Simulation summary

p(2×1)-O/Mo(110) (0.5 ML, threefold hollow), Br atom (bonded to Hf) of intact adsorbed HfBr4, adsorption density 0.89 nm⁻²
functional: r2SCAN on r2SCAN+rVV10 geometries
remark: partly dissociated, with a bond stretched by over 18%
ground-state QTAIM charge of Br: -0.58 e
final-state Bader charge of Br, including the core-hole charge: 0.06 e
extra electrons in the adsorbate's Bader volumes with the core hole relative to the ground state (overestimate of charge transfer): 0.70

diamond cubic Si, interstitial Mo, charge-state-specific ground-state geometry
functional: DFT-HSE06
hydrostatic strain-induced shift in formation energy for charge state q = 0 at ΔV/V = -1.5%: 27 meV
hydrostatic strain-induced shift in formation energy for charge state q = 0 at ΔV/V = +1.5%: -24 meV
ΔE$_f$ at -2% biaxial strain in the (001) plane, lowest-energy defect orientation, q = 0: 52 meV
ΔE$_f$ at +2% biaxial strain in the (001) plane, lowest-energy defect orientation, q = 0: -33 meV
strain-induced shift in formation energy for the lowest-energy defect orientation, uniaxial stress along [110], -1% strain, q = 0: 9 meV
strain-induced shift in formation energy for the lowest-energy defect orientation, uniaxial stress along [110], +1% strain, q = 0: -11 meV

aqueous half-reaction [RuOF4(H2O)] + 2 e⁻ ⇌ [RuF4(OH)2]²⁻
functional: r2SCAN-D4/SMD//B3LYP-D4 with 12 explicit outer waters
remark: the method's mean absolute error on like measurements is 0.30 V; spin-contaminated
standard half-cell reduction potential versus SHE: 1.39 V

(100)-oriented surface of P21/c monoclinic ZrO$_2$, with water at a chemical potential of -1.5 eV from a free molecule's energy at 0 K, lowest termination found
functional: r2SCAN+rVV10
remark: not checked against measurements
water coverage: 7.2 H2O per nm²

octafluorocyclobutane adsorbed on bare cubic TaN(100), distorted, coverage 0.65 per nm², reacted: split into C4F6 (on Ta) and 2 × F (on Ta), 2 C-F bonds opened
functional: vdW-DF2
remark: the same calculation in r2SCAN+rVV10 missed its lab check; the clean slab has a lower form in this method; the thin slab distorts; the surface is metastable, as it has a lower form
reactive chemisorption energy, gas-phase reference (negative = exothermic): -5.43 eV

amorphous form of InGaZnO$_4$, Ga atom (bonded to 4 O; 3.73 Å from the defect) at an O vacancy holding one H (charge -1; as H on metal; the missing O was bonded to 2 In and 1 Ga; nearest metals In at 1.9 Å, In at 2.5 Å, Ga at 3.1 Å, Ga at 3.7 Å and Ga at 3.8 Å)
functional: LAK on r2SCAN geometries
remark: such values missed their lab check; a learned potential made the glass; it may ionize in a larger cell; metals trap two of the electrons, and in HSE06 such forms are almost never as stable as charge +1
⁷¹Ga C_Q: -13.2 MHz

amorphous In-Ga-Zn oxide (In:Ga:Zn = 4:2:3), O atom (neighbours Ga at 1.86 Å (which has 4 O), In at 2.10 Å (6 O), In at 2.11 Å (6 O)), defect-free, quenched sample 3, rearranged to a lower form, 1 eV broadening, energy scale calibrated to ZnO's measured peak
functional: LAK with a full core hole on r2SCAN geometries
remark: such values missed their lab check; a learned potential made the glass
photon energy at which the O K-edge absorption cross section first reaches 0.25 Mb: 531.63 eV
O K-edge XAS centroid (528–548 eV): 538.36 eV
O K-edge XANES peak energy (peak 1 of 3): 533.4 eV
energy of the 2nd of 3 peaks in the O K-edge XANES: 536.8 eV
energy position of peak 3 of 3 in the O K-edge absorption spectrum: 538.9 eV

Si$_2$N$_2$O (space group Cmc2$_1$), vacancy on the O sublattice, charge -2, atom: N with 3 Si at 1.67 to 1.77 Å, 2.8 Å from the defect
functional: r2SCAN ΔSCF
remark: such values missed their lab check
ΔBE(N 1s) vs. defect-free bulk: -2.64 eV
initial-state contribution to the N 1s core-level shift relative to the perfect crystal: -2.15 eV
final-state contribution to the N 1s core-level shift relative to the perfect crystal: -0.49 eV

amorphous form of Ga$_2$O$_3$, O atom (bonded to 3 Ga; 2.74 Å from the defect) at an O vacancy holding one H (charge -1; as H on metal; the missing O was bonded to 4 Ga; nearest metals Ga at 1.2 Å, Ga at 1.5 Å, Ga at 3.2 Å, Ga at 3.4 Å and Ga at 3.4 Å)
functional: LAK on r2SCAN geometries
remark: such values missed their lab check; a learned potential made the glass; metals trap two of the electrons, and in HSE06 such forms are almost never as stable as charge +1
¹⁷O quadrupolar coupling constant C_Q: 5.16 MHz

hydrolytic scission of the Si–Si bond of the silicon model cluster Si(OH)$_3$-SiH$_3$ in water with F⁻ assistance, associative pathway, 3 additional explicit waters, etchant concentration 1 mol/L
functional: ωB97M-V/C-PCM//B3LYP-D4
remark: this method missed its lab check
Gibbs free energy of the product complex relative to the separated reactants at 25 °C: -110.3 kJ/mol

hydroxylated ($\bar{1}$11) surface of monoclinic HfO$_2$ (2.3 μ1-OH and 2.3 bridging OH per nm²) with 1.5 HF per nm² adsorbed, surface unit cell of 1.31 nm²
functional: r2SCAN+rVV10
E$_{HOMO}$ of the slab (vs. vacuum level): -6.68 eV
conduction band minimum of the slab relative to vacuum: -1.86 eV

Ga- and Ta-codoped o-Hf$_{0.5}$Zr$_{0.5}$O$_2$ (Pca2₁), Ga at 12.5% and Ta at 12.5% of the cation sublattice, σ = 0, single SQS configuration, Hf$_{12}$Zr$_{12}$Ga$_4$Ta$_4$O$_{64}$
functional: DFT (LDA)
remark: not checked against measurements
cell parameter a: 5.200 Å
b lattice parameter: 4.940 Å
unit-cell parameter c: 4.978 Å

HfNiGe (space group Pnma), r²SCAN meta-GGA geometry, axes labelled c, a, b from longest to shortest
functional: DFT-r2SCAN
a-axis ρ₀λ figure of merit in the constant-mean-free-path approximation: 179 ×10⁻¹⁶ Ω m²
(ρ₀λ)_b, constant mean free path: 84.7 ×10⁻¹⁶ Ω m²
(ρ₀λ)_c, constant mean free path: 119 ×10⁻¹⁶ Ω m²
ρλ (constant λ, from direction-averaged σ): 116 ×10⁻¹⁶ Ω m²

cubic BN, nitrogen–boron divacancy, charge -1, spin 1/2, about Cs symmetry, nucleus: N with 3 B at 1.51 to 1.52 Å, with the most spin
functional: DFT-HSE06
p-projected spin magnetization within the atom's PAW sphere: 0.449 electrons

gas-phase reaction Zn(NEt2)2 + H2S → Zn(NEt2)(SH) + HNEt2
functional: CCSD(T)//PBE0-D3(BJ)
remark: not checked against measurements
reaction enthalpy ΔH$_r$ at T = 298 K: -61.0 kJ/mol

fluorinated anatase TiO2(001), with 4.7 terminal F per nm²
functional: PBEsol ΔSCF on r2SCAN+rVV10 geometries
remark: its lab check passed, but had no case like this; the real surface's full reconstruction is left out; its calibration, in a metal, may not carry over
titanium 2p3/2 ionisation energy (interior line, approx. 5 Å below the surface, relative to vacuum, calibrated against a single measured line): 463.87 eV

aqueous conversion of [Zr(C2H3O2)2(OH)2(H2O)] (distorted pentagonal bipyramidal, singlet, ligand bound by 4 carboxyl O) to [Zr(C2H3O2)2(OH)2(H2O)2] (octahedral, singlet, ligand bound by 2 carboxyl O), balanced by liquid water; ligand, in any protonation state: acetate
functional: PBE0-D3(BJ)/SMD//B3LYP-D4 with no outer waters
remark: not checked against measurements
Gibbs energy change under standard-state conditions at 25 °C: 1.7 kJ/mol

N-adsorbed OsAl(110) surface in the CsCl structure, 1 N atom per cell, lateral cell area of 102 Å²
functional: LAK + Boltzmann transport
remark: the same calculation in r2SCAN missed its lab check on pure metals; the bare face reconstructs in this cell
drift-momentum loss fraction 1 − p on electron scattering (specular = 0): 0.690
⟨Δρ·d⟩ per surface, average over current directions, thick film: 7.65 μΩ cm nm
surface-scattering contribution to the resistivity–thickness product per surface, thick-film limit, current along [001]: 4.12 μΩ cm nm
surface-scattering contribution to the resistivity–thickness product per surface, thick-film limit, current along [1$\bar{1}$0]: 11.18 μΩ cm nm
defect cross-section for diffuse scattering: 13.6 Å²
resistivity-thickness product increment from surface defects, per unit areal density (1 nm⁻²), referenced to the clean surface: 1.51 μΩ cm nm

rock-salt MgO with 1 Be for Mg in 16 formula units, (001) film clamped to the lattice of VN, space group Cm
functional: HSE06 on r2SCAN+rVV10 geometries
remark: not checked against measurements
calculated band-gap energy: 6.78 eV

reaction Ru(acac)3(g) + 3 CH3OH(g) → Ru(s) + 15/2 CH3CHO(g) + 3/2 CH2CO(g), acac: acetylacetonate
functional: ωB97M(2) with measured sublimation enthalpies
remark: the same calculation in ωB97M-V missed its lab check
298 K reaction enthalpy: 3.67 eV

beta-Si$_3$N$_4$ (space group P6$_3$/m), interstitial Ag, spin-polarized, total moment 0 μB at charge state -1 and 1 μB at charge state -2
functional: HISS
remark: one charge is never the lowest (negative U); one vibration describes it poorly; such values missed their lab check
Huang-Rhys parameter for charge state -1, from the relaxed geometry of charge state -2: 37
1D effective phonon energy ħΩ, charge -1, -1/-2 CCD: 40 meV
1D effective phonon energy ħΩ, charge -2, -1/-2 CCD: 45 meV
luminescence band width at 0 K for capture of a hole by the defect with charge -2: 0.43 eV

isolated neutral H–Os atom pair, lowest-energy electronic solution found, interaction potential in units of the bare nucleus–nucleus Coulomb energy
functional: scalar-relativistic r2SCAN
remark: not checked against measurements
interatomic screening function at 0.3 Å separation: 0.139
interatomic screening function at 0.35 Å separation: 0.112
interatomic screening function at 0.4 Å separation: 0.0908

the gas-phase reaction Al(C2H5)2Br → Al(C2H5) + CH3CH2Br
functional: ωB97M-V//PBE0-D3(BJ)
remark: not checked against measurements
reaction enthalpy Δ$_r$H at T = 298 K: 314.8 kJ/mol

amorphous In-Zn oxide (In:Zn = 1:3), O atom (bonded to 4 Zn; 3.17 Å from the defect) at interstitial H (charge -1; as a hydroxyl; nearest metals In at 2.3 Å, Zn at 2.4 Å, Zn at 2.6 Å, In at 2.7 Å and Zn at 2.7 Å)
functional: LAK on r2SCAN geometries
remark: such values missed their lab check; a learned potential made the glass; it may ionize in a larger cell; metals trap two of the electrons, and in HSE06 such forms are almost never as stable as charge +1
¹⁷O quadrupolar coupling constant C_Q: -1.34 MHz

isolated neutral Ba–Re atom pair, minimum-energy electronic state among those found
functional: scalar-relativistic r2SCAN
E(HOMO) at a distance of 1.5 Å: -4.37 eV
E(HOMO) at a distance of 1.6 Å: -3.76 eV
E(HOMO) at a distance of 1.8 Å: -2.95 eV
E(HOMO) at a distance of 2 Å: -3.35 eV
E(HOMO) at a distance of 2.2 Å: -3.54 eV
E(HOMO) at a distance of 2.4 Å: -3.41 eV

charge-compensated Gd-doped tetragonal ZrO$_2$ (P42/nmc) with Gd on 6.25% of cation sites and vacancies on 1.56% of O sites, epitaxial constraint: polar phase (111), biaxial strain +2%, orientation of lowest energy for this phase, 1 SQS, Zr$_{30}$Gd$_2$O$_{63}$
functional: r2SCAN+rVV10
remark: the tetragonal cell is distorted, and is tetragonal only on average
mean Born dynamical charge of Gd: 4.05 e
mean Born dynamical charge of Zr: 5.36 e
mean Born dynamical charge of O: -2.68 e

gas-phase dissociative ionization e⁻ + CoCp(OH2) → Co(OH2) + Cp⁺ + 2 e⁻
functional: B2GP-PLYP-D3(BJ)//ωB97X-D3(BJ)
remark: not checked against measurements
thermodynamic threshold energy at 0 K: 11.79 eV

gas-phase EI fragmentation Ir(N$_2$) + e⁻ → [N$_2$]⁺ + Ir + 2e⁻
functional: CCSD(T)//ωB97X-D3(BJ)
remark: not checked against measurements
thermodynamic threshold energy at 0 K: 16.46 eV

amorphous In-Ga-Zn oxide (In:Ga:Zn = 2:1:2), O atom (bonded to 2 In and 2 Zn at 1.97 to 2.15 Å), defect-free, quenched sample 3
functional: DFT-r2SCAN
remark: such values missed their lab check; a learned potential made the glass
¹⁷O quadrupolar coupling constant C_Q: -1.63 MHz
asymmetry parameter of the nuclear quadrupole interaction: 0.68

bare W(110) versus amorphous Si$_3$N$_4$ with 4.3 NH$_2$ and 4.3 NH per nm², initial uptake of WCl5 with no inhibitor, partial pressure of the precursor: 10 Pa
functional: transition-state theory on r2SCAN+rVV10 (no better than guessing on published processes)
remark: this method missed its lab check on sticking probabilities; first steps on ideal surfaces, not a film's selectivity; one patch of a glass that a learned potential made; the slab has a lower form; this approach missed its lab check on selectivity; uptake on W(110) may be too high
log10[uptake rate on W(110) / uptake rate on Si$_3$N$_4$] at 250 °C: 0.0
log10[uptake rate on W(110) / uptake rate on Si$_3$N$_4$] at 400 °C: 0.0
log10[uptake rate on W(110) / uptake rate on Si$_3$N$_4$] at 550 °C: 0.0

CH3 adsorbed on Rh(211)
functional: rev-vdW-DF2
adsorption-induced change in zero-point energy: 0.11 eV
adsorbate net charge from Bader charge analysis: -0.17 e
ΔΦ upon adsorption (1 adsorbate per 1.07 nm²): -0.23 eV
highest adsorbate normal-mode frequency (harmonic approximation): 3018 cm^-1

hydrogenated a-C containing 36 atom % H (C$_{96}$H$_{54}$ supercell), one Xe atom, guest at the saddle point, in the migration bottleneck of one glass model, centred 1.63 Å from the nearest atom before gas insertion, tightest contact Xe to H 2.22 Å
functional: r2SCAN+rVV10
remark: the glass is a bond-switching model
highest harmonic vibrational wavenumber of the guest in the rigid glass: 200 cm^-1
2nd largest harmonic wavenumber of the guest species with the host immobilized: 110 cm^-1